Simulation summary

## Ti3Si2 in P4/mbm, neutral Ti vacancy (6-fold site), 30-atom cell
DFT (r2SCAN) results
N(E) within ~0.4 eV of EF: 0.761 states/eV per atom

## ScIn2Al3N6 in Cm, Hg substituting for Al (site 2 of 3), 1 in 9
DFT (PBEsol) results
remark: doubtful: the moment doesn't fit the electron count, so bands are partly filled on this k-mesh
total spin magnetic moment of the cell: 0.889 μ_B
maximum local spin moment: 0.170 μ_B

## Ba₄RhO₆ in #139, neutral missing O atom (v(O)) (next to 2 Rh), 33-atom cell
hybrid DFT (HSE06) results
remark: doubtful: the result may owe much to the strain of another method's geometry
N(E) within ~0.4 eV of EF: 0.203 states/eV per atom

## NbSeBr₃ in #13, neutral missing Br atom (v(Br)) (site 3 of 3), 40-atom cell, from the pure elements
PET-OMat-S+D3(BJ) (machine-learned potential) results
ΔEf: 2.19 eV

## Sc5PS4 in Immm, (010) surface, 10.3 Å film
hybrid DFT (HSE06) results
N(E) within ~0.2 eV of EF: 0.507 states/eV per atom

## ordered In₀.₅Al₁.₅O₃ in #8
DFT (PBEsol) results
heat of formation: -2.63 eV/atom

## 6H-perovskite Ba₃LaRu₂O₉, Cl on the O site (Cl(O)) (6-fold site), 1 in 18
DFT (PBEsol) results
N(E) within ~0.4 eV of EF: 0.392 states/eV per atom
spin polarization near the Fermi level: -43.94 %
total spin magnetic moment of the cell: 4.953 μ_B
maximum local spin moment: 0.731 μ_B

## KBiTe₂(112̄0) in #166, 4.5 Å film
r2SCAN+D4 results
valence band maximum below the vacuum level: 4.61 eV

## Ti₃Rh₂Pd(110) in #123, 8.2 Å film
HSE12s results
remark: doubtful: it includes the strain energy of another functional's geometry
specific surface energy: 1.84 J/m2

## LaInZnSe₃ in #11
mBJ results
directional harmonic mean hole mass ⟨1/mh*⟩⁻¹: 0.515 m_0

## NpS in #221, neutral missing S atom (v(S)), 32-atom cell
DFT (PBEsol) results
N(E) within ~0.4 eV of EF: 2.378 states/eV per atom
spin polarization near the Fermi level: 81.54 %
total spin magnetic moment of the cell: 73.02 μ_B
maximum local spin moment: 3.802 μ_B

## Cr₄Fe(100) in #12, 11.5 Å film
TM results
net spin moment: 0.56 μ_B/atom

## HfZr₂TiN₄ in #99
DFT (r2SCAN) results
lattice parameter a: 3.185 Å
c: 8.989 Å

## ordered WSe₀.₅Te₁.₅, Mo on the W site (Mo(W)) (next to 2 Se and 4 Te) in a sheet, 1 in 12
DFT (r2SCAN) results
remark: doubtful
electron affinity: 3.88 eV

## chalcopyrite CuGaSe₂, Nb on the Ga site (Nb(Ga)), 1 in 10
mTASK results
total spin magnetic moment of the cell: 2 μ_B
maximum local spin moment: 1.613 μ_B

## YCuP in I41md
DFT (PBEsol) results
elastic constant C33: 255.1 GPa
elastic constant C44: 78.50 GPa
ν_VRH: 0.235
polycrystalline P-wave velocity: 6.179 km s⁻¹
vt (polycrystal): 3.637 km s⁻¹
θD from the mean sound velocity: 466.4 K